Fe2ZnGa (I4/mmm) by r2SCAN meta-GGA => magnetic moment 0.00 μB per atom
YbPdAs (P-62m) by HSE12 (remark: 4f levels left out) => calculated band gap 0.00 eV